Task: estimate the DFT-r2SCAN result for interstitial Ag in Ti3SnO8 (P2/m).
Answer: Ag binding energy (one added atom) -3.98 eV, change in cell volume induced by one extra silver atom 25.2 Å^3 and change in total magnetic moment of the cell on adding one Ag atom 1 μ_B

Task: estimate the DFT-r2SCAN result for an Ag(i) center in w-AlN (remark: may include the filling of a band, with the framework broken).
Answer: Ag binding energy (one added atom) -9.42 eV

Task: estimate the DFT-r2SCAN result for interstitial Ag in rock-salt CdS (Fm-3m) (remark: may include the filling of a band).
Answer: Ag binding energy (one added atom) -1.47 eV

Task: estimate the DFT-r2SCAN result for an Ag(i) center in monoclinic Sr3W2O9 (C2/c) (remark: may include the filling of a band, for that concentration alone).
Answer: Ag binding energy (one added atom) -4.87 eV